Computed values

At the rev-vdW-DF2//r²SCAN+rVV10 level, the ligand transfer F* + HBr → Br* + HF, which hands Br to a top Si atom (originally bonded to 3 N and 1 F) on β-phase Si3N4(0001) with surface densities of 6.0 nm⁻² for fluorine and 6.0 nm⁻² for NH (1.50 nm² cell) (remark: r2SCAN+rVV10 missed its lab check on barriers) shows a ΔE‡ relative to the adsorbed state of 1.99 eV, an energy of the transition state relative to the isolated reactants of 1.78 eV, a reverse reaction barrier with the products still adsorbed of 1.33 eV and an overall activation barrier including product desorption (maximum energy increase from any state to a subsequent one) of 1.99 eV.

According to LAK on r²SCAN geometries, an In atom (bonded to 6 O; 3.46 Å from the defect) at interstitial H (charge -1; as H on metal; nearest metals In at 1.9 Å, In at 2.0 Å, In at 2.6 Å, In at 3.2 Å and In at 3.5 Å) in amorphous In-Zn oxide (In:Zn = 1:1) (remark: such values missed their lab check, which had only other elements; a learned potential made the glass; usually not the lowest form at this charge) has a ¹¹⁵In quadrupole coupling C_Q (eQV_zz/h) of 155 MHz.

At the rev-vdW-DF2 level, N at a subsurface interstitial site of Cu(111) (the most weakly bound atom of an adsorbed layer of 5.9 N atoms/nm² (3 per cell), with the others left on the surface, most stable site 2.15 to 4.3 Å deep) (remark: this atom moved to a lower site on the surface, so it may no longer be the most weakly bound; a whole plane shifted sideways, so it may depend on the slab's size) shows a max. host atom displacement (combined effect of all N in the cell) of 1.47 angstrom and an energy needed to deform the host lattice to accommodate all N atoms in the cell of 2.39 eV.

According to LAK on r²SCAN geometries, an O atom (bonded to 4 Zn; 3.47 Å from the defect) at an O vacancy with one H 2.3 Å away (charge -1; as H on metal; the missing O was bonded to 2 Ga and 1 Zn; the metals nearest to the vacant site are Ga at 1.6 Å, Ga at 1.8 Å, Zn at 2.5 Å, Zn at 2.9 Å and Zn at 3.3 Å) in amorphous Ga-Zn oxide (Ga:Zn = 1:5) (remark: such values missed their lab check; a learned potential made the glass; metals trap two of the electrons, and in HSE06 such forms are almost never as stable as charge +1) has a NQCC C_Q for ¹⁷O of -1.47 MHz.

At the LAK ΔSCF on r²SCAN geometries level, the nearest metal to an H on metal at interstitial H (charge -1) in amorphous InGaZnO4 (cooled at 3 K/ps) (remark: not checked against measurements; a learned potential made the glass; without the cell's charged background, about 0.2 eV higher per unit of positive charge; some sites include a lasting rearrangement of the glass; most sites probably have a lower form) shows a mean Ga 2p core-level binding-energy shift over 7 Ga sites (relative to the Ga mean in the defect-free film) of -0.24 eV, a lower end of the range of Ga 2p binding-energy shifts ΔE_b at 7 Ga sites (zero at the Ga mean of the film without defects) of -0.42 eV, a Ga 2p BE shift vs. the defect-free film's Ga mean (highest of 7 sites occupied by Ga) of -0.09 eV, a mean Zn 2p core-level binding-energy shift over 16 Zn sites (relative to the Zn mean in the defect-free film) of -0.05 eV, a lower end of the range of Zn 2p binding-energy shifts ΔE_b at 16 Zn sites (zero at the Zn mean of the film without defects) of -0.54 eV and a Zn 2p BE shift vs. the defect-free film's Zn mean (highest of 16 sites occupied by Zn) of 0.37 eV.

According to DD-PBE0 on r²SCAN geometries, interstitial Ag in amorphous SiOCN containing 11% H (charge -1, Fermi level at mid-gap, mean over cells' lowest sites) (remark: not checked against measurements; the glass is a bond-switching model) has an incorporation energy relative to an isolated Ag atom of 0.26 eV.

According to HSE06 ΔSCF, a Hf atom (bonded to 6 O at 2.02 to 2.32 Å and 2 F at 2.14 to 2.50 Å; bonded to the added F; 0.2 Å into the amorphous HfO2 from the interface) at an O vacancy with added 2 F (charge 0; 0.2 Å into the amorphous HfO2 from the interface) in a stack of a-HfO2/a-InGa3Zn2O8 stack (remark: atoms' shifts narrowly missed their lab check; one small model of the interface; includes a wider rearrangement of the stack; a lower structure may be missing; the frozen core made Hf's shifts 21% too large in test molecules) has a Hf 4f core-level shift with respect to the mean binding energy in the interior of a-HfO2 without the defect of 0.00 eV.

At the LDA on r²SCAN+rVV10 geometries level, a shorted capacitor of polar (Pca21) Hf0.5Zr0.5O2 (001) between Pd(110) electrodes (8 cation planes thick, ordered alloy, fcc Pd strained to fit the film, abrupt single-domain model, polarization counted from cubic fluorite, polarized from bottom to top, with one O moved from the film's outermost layer into the electrode at the bottom interface, one per 79 Å², neutral cell) (remark: the same calculation in r2SCAN+rVV10 missed its lab check; an electrode reconstructed; the defect may be spread over several sites; includes a slide or shear of the stack) shows a film-to-electrode O transfer energy ΔE of 2.62 eV.

According to HSE06 on r²SCAN geometries, an O atom (bonded to 3 In and 1 Ga; 3.12 Å from the defect) at an O vacancy holding two H (charge +2; as one H on metal and a hydroxyl; the missing O was bonded to 2 In and 2 Ga; nearest metals Ga at 1.8 Å, In at 2.4 Å, Ga at 2.4 Å, In at 2.4 Å and Ga at 3.4 Å) in non-crystalline In-Ga oxide of metal composition In:Ga = 3:1 (remark: such values missed their lab check; a learned potential made the glass) has a NQCC C_Q for ¹⁷O of 2.89 MHz.

According to HSE06 on r²SCAN geometries, N-site-doped AlN (P63mc, [O]/([O]+[N]) = 2.78%, N_O = 1.3×10²¹ cm⁻³) (periodic array of neutral dopants, at the undoped r2SCAN lattice, no spin-orbit coupling) (remark: not checked against measurements) has a ΔE_V on doping (host-core aligned) of -0.061 eV, a band-unfolding weight of the VBM state of 97 %, a projection of the VBM state onto O of 0.4 %, a ΔE_CBM (doped minus undoped, host cores aligned) of -0.402 eV, an unfolded spectral weight of the conduction band minimum of 87 % and an O character of the CBM of 5.9 %.

According to r2SCAN meta-GGA, an O atom (bonded to 4 Zn; 2.90 Å from the defect) at an O vacancy (charge 0; the missing O was bonded to 1 In and 3 Zn; nearest metals Zn at 1.7 Å, Zn at 1.9 Å, Zn at 2.0 Å, In at 2.6 Å and Zn at 3.1 Å) in non-crystalline In-Zn oxide of metal composition In:Zn = 1:5 (remark: such values missed their lab check; a learned potential made the glass; it may ionize in a larger cell) has a NQCC C_Q for ¹⁷O of 2.92 MHz and an asymmetry parameter η of the electric field gradient tensor of 0.45.

According to transition-state theory on RPBE//r²SCAN+rVV10, the reaction N-AlMeCl* + H → N-AlCl* + CH4 (ligand's removal by a hydrogen atom; following N-H* + AlMe2Cl → N-AlMeCl* + CH4; the grafted Al is bonded to one N and one NH2 of the surface) on NH2/H-terminated AlN(10-10) (one NH2 per surface Al, one H per surface N) (0.93 nm² cell) (remark: not checked against measurements) has a log10 of the number of barrier crossings per second per free site from the gas at 1 Torr and 100 °C of -3.8, a log10 of the number of barrier crossings per second per free site from the gas at 1 Torr and 200 °C of -1.9, a log10 of the number of barrier crossings per second per free site from the gas at 1 Torr and 300 °C of -0.6 and a log10 of the number of barrier crossings per second per free site from the gas at 1 Torr and 400 °C of 0.3.